Calculations on the Ta-C pair (Ta(Hf)–C(O)) in baddeleyite-type HfO₂ (charge +2, spin 1/2, on the O site with 3 Hf at a mean 2.08 Å, about C1 symmetry, nucleus: Ta with 6 O at 1.98 to 2.19 Å and 1 C at 2.05 Å, part of the defect, 2.05 Å from the atom with the most spin) with HSE06 (remark: transition-metal guests' couplings missed their lab check; the orbital term is left out, and may be large; the isotropic part lacks core polarization; in a test radical the isotropic part was over 25% off the all-electron value) yield an axial component b of the ¹⁸¹Ta hyperfine tensor (A∥ = A_iso + 2b) of -7.10 MHz.